Simulation summary

crystal & symmetry & system & functional & calculated band gap [eV] \\
\hline
Sc2In2GaN5 & C2/m & (100) surface, 9.2 Å film & HSE12+SOC & 0.00 \\